We ran r2SCAN+rVV10 on CdC2O4·3H2O [P-1] and found that its elastic constant (C45) is -2.1 GPa, its elastic constant (C46) is 1.4 GPa and its elastic constant (C56) is -7.1 GPa.